Computed values

Calculations on a C atom (in a molecule with no bond to the surface; bonded to 3 H and C; one of 2 alike) of intact adsorbed 3-hexyne on α-cristobalite SiO2(101) surface with 4.9 single silanol groups per nm² (adsorbed at an areal density of 0.61/nm²) with PBEsol ΔSCF on r2SCAN+rVV10 geometries (remark: its lab check passed, but had no case like this) yield a binding energy E_b of the carbon 1s level with respect to the vacuum level of the surface without adsorbates (calibrated to one measured line) of 290.11 eV. Calculations on the gas-phase reaction MoH2Cp2 + HOSiH2OSiH2OH → MoH(OSiH2OSiH2OH)Cp2 + H2 (path: proton relay through the neighboring OH; second reactant: a molecular model of a pair of neighbouring silanols; surface modeled: silica) with r2SCAN-D4//ωB97X-D3(BJ) (remark: not checked against measurements; the direct proton transfer may be lower) yield a 298 K activation enthalpy for the singlet channel measured from the separated-reactant asymptote of 140.0 kJ/mol.